## intermetallic TaNbW$_{4}$Mo$_{2}$ [No. 115]
v2-sregTM results
DOS within ~0.4 eV of E$_{F}$: 0.432 states/eV per atom

## hexagonal Ti$_{3}$Sn, $\mathrm{Nb_{Sn}}$, 1 in 6
rMS-RPBEl results
DOS within ~0.4 eV of E$_{F}$: 1.160 states/eV per atom

## intermetallic Rh$_{3}$Co$_{7}$ [No. 38], (010) surface, 12.8 Å film
GGA-PBEsol results
DOS within ~0.2 eV of E$_{F}$: 1.102 states/eV per atom
spin polarisation of the electronic states near the Fermi level: -37.32 %
maximum local spin moment: 2.029 μB

## β-molybdenum monoboride [No. 63], (100) surface, 6.3 Å film
r²SCAN+SOC results
remark: doubtful: it includes the strain energy of another functional's geometry
surface formation energy: 3.9 J/m^2

## CaGa2SiN4 [I-42m]
r²SCAN results
m$_{e}$*: 0.24 m₀

## CaBi$_{2}$O$_{4}$ (calcium bismuth oxide) [No. 166], freestanding sheet, 2 layers
LDA results
cleaving energy: 0.3 J/m^2

## NaAg$_{2}$Tl$_{3}$S$_{6}$ (sodium silver thallium sulfide) [No. 12]
r²SCAN results
isotropic aggregate V$_{S}$: 1.636 km/s
Debye temperature from elastic constants: 197.3 K

## YTaCo$_{4}$B$_{4}$ (yttrium tantalum cobalt boride) [No. 123], neutral $\mathrm{Y_{Co}}$, 40-atom cell, from the pure elements
r²SCAN results
formation energy: 5.4 eV

## theta-aluminium oxide, $\mathrm{Re_{Al}}$ (4-fold site), 1 in 12
HSE results
remark: doubtful: a label or description may not fit the structure that was computed
mean distance between the dopant and its 4 nearest neighbours: 2.020 Å

## Sn5S2Se8 [C2/m], sheet, 1 layer
r²SCAN+D3(BJ) results
remark: doubtful
m$_{e}$*: 0.33 m₀

## intermetallic SrGa$_{5}$ [No. 191]
PET-OMAD-S (machine-learned potential) results
remark: without LO-TO splitting
top zone-centre optical mode: 169 cm^-1

## SrCrF4 [I4/mcm], S substituting for F, 1 in 16
r²SCAN results
total spin magnetic moment of the cell: 15 μB
maximum local spin moment: 3.227 μB

## Sc8AsP3Sb4 [I4/mmm]
r²SCAN results
formation energy: -1.3 eV per atom

## Rb$_{2}$TiCl$_{4}$Br$_{2}$ [No. 139]
r²SCAN results
calculated direct gap E$_{g}$,dir: 2.079 eV

## Y$_{2}$GaTe (yttrium gallium telluride) [No. 166], (11$\bar{2}$0) surface, 10.1 Å film
TM results
remark: doubtful: it includes the strain energy of another functional's geometry
surface formation energy: 1.2 J/m^2

## CaSn2Sb [P4/mmm], neutral Sn interstitial, 32-atom cell
r²SCAN results
DOS within ~0.4 eV of E$_{F}$: 0.395 states/eV per atom

## iron(III) arsenate [No. 31], (100) surface, 8.7 Å film
GGA-PBEsol results
remark: not the ground state
ionization potential (IP): 6.7 eV

## HfNb5C3N3 [P3m1], neutral N vacancy (site 1 of 3), 48-atom cell
vdW-DF3-opt1 results
DOS within ~0.4 eV of E$_{F}$: 0.401 states/eV per atom

## K3Cu2F7 [I4/mmm]
HISS results
maximum local spin moment: 0.887 μB

## intermetallic HfCu$_{2}$ [No. 139]
vdW-DF-cx results
DOS within ~0.2 eV of E$_{F}$: 0.487 states/eV per atom
avg. Fermi velocity v$_{F}$: 2.816 10⁵ m/s

## NaNiAsO$_{4}$ [No. 148], $\mathrm{N_{O}}$ (3-fold site), 1 in 24
GGA-PBEsol results
total spin magnetic moment of the cell: 11 μB
maximum local spin moment: 1.561 μB

## intermetallic Ba$_{2}$MgSn$_{6}$ [No. 164]
r²SCAN+D3(BJ)-ATM results
calculated band-gap energy: 0.0 eV

## V2CS [R-3m], (11-20) surface, 7.6 Å film
r²SCAN results
surface formation energy: 2.2 J/m^2

## intermetallic W$_{2}$RuNi [No. 139], (100) surface, 3.8 Å film
MS1 results
remark: doubtful: it includes the strain energy of another functional's geometry
surface formation energy: 3.2 J/m^2

## VNi2Si3 [P-4m2], neutral Si-on-V antisite, 24-atom cell
GGA-PBEsol results
average displacement of first-nearest-neighbor atoms away from the defect site: -0.034 Å
maximum change in position of a host atom: 0.061 Å

## intermetallic Fe$_{6}$Ga [No. 166], (0001) surface, 5.7 Å film
GGA-PBEsol results
DOS within ~0.2 eV of E$_{F}$: 0.824 states/eV per atom
spin polarisation of the electronic states near the Fermi level: -13.80 %
maximum local spin moment: 2.917 μB

## BaScSi [P4/nmm]
PET-OMat-S (machine-learned potential) results
mean atomic volume: 30 Å^3/atom

## intermetallic Zr$_{3}$Pt [No. 223]
SCAN results
calculated band-gap energy: 0.0 eV

## Sn$_{2}$Te$_{5}$ (tin telluride) [No. 12]
optB86b-vdW results
calculated band-gap energy: 0.6 eV

## CaSnGeP2 [R3m]
rev-vdW-DF2 results
mean atomic volume: 23 Å^3/atom

## La$_{2}$STe$_{2}$ [No. 36]
rev-vdW-DF2 results
calculated band-gap energy: 1.2 eV

## La2FeCoO6 [R-3], (11-20) surface, 10.9 Å film
GGA-PBEsol results
net magnetization: 0.5 μB per atom